TaNbAgS4 (tantalum niobium silver sulfide), neutral V(Nb) in a sheet, supercell size: 28 atoms by HSE06 (remark: doubtful) => WF 6.47 eV